Simulation summary

Within r2SCAN ΔSCF on r2SCAN+rVV10 geometries, a surface Co atom (bonded to 9 Co, and to O of the adsorbate; 0.2 Å above the adsorbate-free surface's top heavy atom) beside intact adsorbed MeSO3H on uncovered (0001) face of cobalt (coverage = 1.19/nm2) (remark: its lab check passed, but had no case like this; at best metastable, as a reacted form is lower; about the mean of a spin-split line) is found to have a Co 2p3/2 core-level shift with respect to the substrate line of -0.14 eV, a Co 2p3/2 BE shift from the substrate line (initial-state part only) of -0.16 eV and a Co 2p3/2 core-level shift from the substrate line (final-state part only) of 0.02 eV.